First-principles data

According to RPBE + transition-state theory with a kT/h prefactor, a Ge dangling bond backed by two Si and one Ge near the interface of SiO$_2$ on relaxed Si$_{0.25}$Ge$_{0.75}$(001) (1.4 Å into the Si0.25Ge0.75 from interface 1, total charge 0, reaction: Ge• + HF → Ge-F + H) (remark: one path at one site in one model; the released atom ends up bonded, not free; not checked against measurements) has a decadic logarithm of the forward rate constant in 1/s, corrected for zero-point energy, at 125 °C of -3.3 and a decadic logarithm of the forward rate constant in 1/s, corrected for zero-point energy, at 400 °C of 3.5.
At the DFT-r2SCAN level, a Ga atom (bonded to 4 O; 2.90 Å from the defect) at an O vacancy (charge +2; the missing O was bonded to 1 Ga and 2 Zn; nearest metals Ga at 1.9 Å, Zn at 2.9 Å, Ga at 2.9 Å, Zn at 3.0 Å and Zn at 3.1 Å) in a-Ga-Zn-O (cation ratio Ga:Zn = 2:1) (remark: such values missed their lab check; a learned potential made the glass) shows a ⁷¹Ga quadrupole coupling C_Q (eQV_zz/h) of -18.3 MHz and an EFG asymmetry parameter η of 0.19.
At the PBE0-D3(BJ)//ωB97X-D3(BJ) level, gaseous FeO(OH)⁺ (quintet, cation of: hydroxooxoiron) (remark: the triplet is spin-contaminated, so the true gap may differ much) shows a relative electronic energy of the triplet (quintet = 0) of 0.45 eV.
At the PBEsol on r2SCAN geometries level, interstitial Ni diffusion in Si2 W1 (I4/mmm) (remark: not checked against measurements; a lower path may be missing) shows a migration energy in the (001) plane of 3.91 eV and an upper bound on the 3D migration barrier of 4.05 eV.